Ba2RuPdGa6 (space group R-3m) by r2SCAN -> imaginary dielectric function ε2 (interband only) at 3 eV 15, imaginary dielectric function ε2 (interband only) at 5 eV 5.9
Hf3Zr3CrBi2 (space group P-62m) by r2SCAN -> principal EFG component Vzz at the Bi site 1.11 ×10²¹ V/m², asymmetry parameter of the electric field gradient at Bi 0.00, Bi NQCC (absolute value) 11.3 MHz, highest-frequency Bi NQR line 1.89 MHz
Ga2AlSb3 (space group I-4m2, No. 119) by r2SCAN + spin-orbit coupling -> ΔSO 0.69 eV, SOC-induced valence-band spin splitting 0.00 meV, spin splitting of the conduction band 0.00 meV, spin-splitting strength α in the conduction band 0.13 eV Å
Y3IrAg2In3 (space group P-62m) by r2SCAN -> plasma energy ħω_p 3.41 eV, square root of the mean-square Fermi velocity 3.88 ×10⁵ m/s, λ × ρ0 18.0 ×10⁻¹⁶ Ω m², ωp,min 2.63 eV, maximum plasma frequency 4.59 eV, product of bulk resistivity and mean free path (ρ0λ) along the optimal axis 9.55 ×10⁻¹⁶ Ω m²
SrMgAl (space group Imma, No. 74) by r2SCAN -> product of resistivity and electron mean free path along the least favourable axis 18.5 ×10⁻¹⁶ Ω m²
Y3Mn2Co7 (space group R-3m) by r2SCAN -> ⟨V_Bader⟩(Y) 14.7 Å^3, ⟨V_Bader⟩(Mn) 13.8 Å^3, ⟨V_Bader⟩(Co) 15.8 Å^3
Dy5S7 (space group C2/m, No. 12) by r2SCAN -> elastic tensor component C46 -1.4 GPa
Ba3PaPu2O9 (space group C2/m, No. 12) by r2SCAN -> electron density-of-states effective mass 18 m0, electron effective density of states (Nc) at 300 K 2e+21 cm⁻³, energy of the next same-spin conduction band above the lowest conduction band 0.15 eV, mdh* 20 m0, effective density of states for holes at T = 300 K 2.2e+21 cm⁻³, splitting between the top valence band and the next same-spin band 0.75 eV